Simulation summary

According to r2SCAN meta-GGA, MnNiRuAl (F-43m) has a Mn 3d projected DOS at the Fermi level (states/eV per Mn atom) of 0.32, a Ni 3d projected DOS at the Fermi level (states/eV per Ni atom) of 0.11, a Ru 4d projected DOS at the Fermi level (states/eV per Ru atom) of 0.41 and an Al 3p projected DOS at the Fermi level (states/eV per Al atom) of 0.069.